First-principles data

- Se in P3121, -2.4% biaxial strain in the (0001) plane, other dimensions held: PBE+D3(BJ) calculated VBM–CBM gap 0.33 eV; vs experiment: unstrained Se (trigonal, P3121): band gap 1.87 eV
- TiVCo2Si2 in Pmc21: PET-OMat-S (machine-learned potential) Voigt–Reuss–Hill shear modulus 96.92 GPa, Young's modulus E in the Hill approximation 248.2 GPa
- orthorhombic CaCdSSe in Pmm2: PW91 (remark: doubtful) harmonic mean of the directional hole effective masses 2.188 mₑ
- rhombohedral Li$_4$In$_2$PbSn in R$\bar{3}$m: SevenNet-l3i5 (machine-learned potential) E$_{form}$ -0.30 eV atom⁻¹
- LaRu2P2 in I4/mmm, -2.4% biaxial strain in the (110) plane: r2SCAN D(E) averaged from about 0.2 eV below to about 0.2 eV above E$_F$ 0.476 states/eV per atom, total energy per atom referenced to zero strain 19.59 meV per atom, mean in-plane stress (negative in compression) -7.588 GPa
- cubic AlB$_3$Sb$_4$ in P$\bar{4}$3m, +4.5% shear strain between [001] and [110]: LDA calculated VBM–CBM gap 0.00 eV
- wurtzite-derived ZnSiN$_2$: HSE06@PBE calculated minimum vertical band gap 5.197 eV
- MgI2, sheet, -1.6% uniaxial strain in its plane, at right angles to a shortest lattice vector: PBE+D3(BJ) calculated minimum vertical band gap 4.077 eV